Calculated properties

formula & case & theory & remark & scandium dissolution energy (bixbyite Sc$_{2}$O$_{3}$ in, monoclinic ZrO$_{2}$ out) [eV per Sc] & doping-induced shift of the dopant-side vacuum level relative to the far-side vacuum level [eV] \\
\hline
freestanding (100)-oriented ZrO$_{2}$ thin film 6 cation layers thick, cut from the ferroelectric orthorhombic Pca2_1 phase & Sc-doped in the second cation plane, 2 Zr replaced and 1 O removed per 1×2 cell of 51 Å², no adsorbates, polar axis c & PBEsol on r2SCAN+rVV10 geometries & not checked against measurements; includes a move of the O vacancy to the surface & 0.311 & 0.07 \\